Computed values

free pair of neutral fluorine atoms, lowest state found, V(r)/(Z_1Z_2e²/4πε_0r) by scalar-relativistic r2SCAN (remark: not checked against measurements) → screening function (0.3 Å apart) 0.222, screening function (0.35 Å apart) 0.179, screening function (0.4 Å apart) 0.143, screening function (0.45 Å apart) 0.114, screening function (0.5 Å apart) 0.0904, screening function (0.6 Å apart) 0.0562
isolated He⁰–Ru⁰ atom pair, lowest state found, V(r)/(Z_1Z_2e²/4πε_0r) by scalar-relativistic r2SCAN (remark: not checked against measurements) → screening function (0.3 Å apart) 0.187, screening function (0.35 Å apart) 0.153, screening function (0.4 Å apart) 0.124, screening function (0.45 Å apart) 0.101, screening function (0.5 Å apart) 0.0818, screening function (0.6 Å apart) 0.0547
isolated Mg⁰–Tl⁰ atom pair, lowest state found, V(r)/(Z_1Z_2e²/4πε_0r) by scalar-relativistic r2SCAN (remark: not checked against measurements; lacks spin-orbit coupling, which matters here) → screening function (0.9 Å apart) 0.0128, screening function (1 Å apart) 0.00912, screening function (1.1 Å apart) 0.00648, screening function (1.2 Å apart) 0.00464, screening function (1.3 Å apart) 0.00336, screening function (1.4 Å apart) 0.00247
an isolated pair of neutral Pd and Ta atoms, lowest electronic state found, the interaction energy over the bare nuclei's repulsion by scalar-relativistic r2SCAN (remark: not checked against measurements; lacks spin-orbit coupling, which matters here) → screening function (1.1 Å apart) 0.00318, screening function (1.2 Å apart) 0.00212, screening function (1.3 Å apart) 0.00138, screening function (1.4 Å apart) 0.000873, screening function (1.5 Å apart) 0.000524, screening function (1.6 Å apart) 0.000287
isolated B⁰–Fe⁰ atom pair, lowest state found, V(r)/(Z_1Z_2e²/4πε_0r) by scalar-relativistic r2SCAN (remark: not checked against measurements) → screening function (0.8 Å apart) 0.0206, screening function (0.9 Å apart) 0.0127, screening function (1 Å apart) 0.00747, screening function (1.1 Å apart) 0.00403, screening function (1.2 Å apart) 0.00170, screening function (1.3 Å apart) 0.000117
isolated Te⁰–Ir⁰ atom pair, lowest state found, V(r)/(Z_1Z_2e²/4πε_0r) by scalar-relativistic r2SCAN (remark: not checked against measurements) → screening function (0.9 Å apart) 0.00786, screening function (1 Å apart) 0.00553, screening function (1.1 Å apart) 0.00390
isolated Cs⁰–Os⁰ atom pair, lowest state found, V(r)/(Z_1Z_2e²/4πε_0r) by scalar-relativistic r2SCAN (remark: not checked against measurements) → screening function (0.4 Å apart) 0.0584, screening function (0.45 Å apart) 0.0457, screening function (0.5 Å apart) 0.0365, screening function (0.6 Å apart) 0.0243, screening function (0.7 Å apart) 0.0164, screening function (0.8 Å apart) 0.0111
isolated Ar⁰–Ba⁰ atom pair, lowest state found, V(r)/(Z_1Z_2e²/4πε_0r) by scalar-relativistic r2SCAN (remark: not checked against measurements) → screening function (3.25 Å apart) 3.74e-05, screening function (3.5 Å apart) 2.95e-05, screening function (3.75 Å apart) 2.43e-05, screening function (4 Å apart) 1.83e-05
isolated Li⁰–Cd⁰ atom pair, lowest state found, V(r)/(Z_1Z_2e²/4πε_0r) by scalar-relativistic r2SCAN (remark: not checked against measurements) → screening function (0.1 Å apart) 0.466, screening function (0.125 Å apart) 0.401, screening function (0.15 Å apart) 0.350, screening function (0.2 Å apart) 0.277, screening function (0.25 Å apart) 0.224, screening function (0.3 Å apart) 0.179
isolated Li⁰–K⁰ atom pair, lowest state found, V(r)/(Z_1Z_2e²/4πε_0r) by scalar-relativistic r2SCAN (remark: not checked against measurements) → screening function (0.6 Å apart) 0.0857, screening function (0.7 Å apart) 0.0676, screening function (0.8 Å apart) 0.0538, screening function (0.9 Å apart) 0.0422, screening function (1 Å apart) 0.0324, screening function (1.1 Å apart) 0.0245
isolated Cd⁰–Tl⁰ atom pair, lowest state found, V(r)/(Z_1Z_2e²/4πε_0r) by scalar-relativistic r2SCAN (remark: not checked against measurements; lacks spin-orbit coupling, which matters here) → screening function (1.2 Å apart) 0.00306, screening function (1.3 Å apart) 0.00217, screening function (1.4 Å apart) 0.00153, screening function (1.5 Å apart) 0.00108, screening function (1.6 Å apart) 0.000761, screening function (1.8 Å apart) 0.000366
isolated O⁰–Tc⁰ atom pair, lowest state found, V(r)/(Z_1Z_2e²/4πε_0r) by scalar-relativistic r2SCAN (remark: not checked against measurements) → screening function (0.15 Å apart) 0.341, screening function (0.2 Å apart) 0.267, screening function (0.25 Å apart) 0.209, screening function (0.3 Å apart) 0.163, screening function (0.35 Å apart) 0.129, screening function (0.4 Å apart) 0.104
isolated Ti⁰–Tl⁰ atom pair, lowest state found, V(r)/(Z_1Z_2e²/4πε_0r) by scalar-relativistic r2SCAN (remark: not checked against measurements) → screening function (0.3 Å apart) 0.117, screening function (0.35 Å apart) 0.0912, screening function (0.4 Å apart) 0.0715, screening function (0.45 Å apart) 0.0568, screening function (0.5 Å apart) 0.0459, screening function (0.6 Å apart) 0.0308
an isolated pair of neutral Be and Mo atoms, lowest electronic state found, the interaction energy over the bare nuclei's repulsion by scalar-relativistic r2SCAN (remark: not checked against measurements) → screening function (1.4 Å apart) 0.00358, screening function (1.5 Å apart) 0.00259, screening function (1.6 Å apart) 0.00180, screening function (1.8 Å apart) 0.000632, screening function (2 Å apart) -0.000174, screening function (2.2 Å apart) -0.000734
isolated Mn⁰–Pb⁰ atom pair, lowest state found, V(r)/(Z_1Z_2e²/4πε_0r) by scalar-relativistic r2SCAN (remark: not checked against measurements) → screening function (0.35 Å apart) 0.0881, screening function (0.4 Å apart) 0.0687, screening function (0.45 Å apart) 0.0546, screening function (0.5 Å apart) 0.0441, screening function (0.6 Å apart) 0.0287, screening function (0.7 Å apart) 0.0188
isolated K⁰–Nb⁰ atom pair, lowest state found, V(r)/(Z_1Z_2e²/4πε_0r) by scalar-relativistic r2SCAN (remark: not checked against measurements) → screening function (0.25 Å apart) 0.186, screening function (0.3 Å apart) 0.148, screening function (0.35 Å apart) 0.120, screening function (0.4 Å apart) 0.0954, screening function (0.45 Å apart) 0.0764, screening function (0.5 Å apart) 0.0625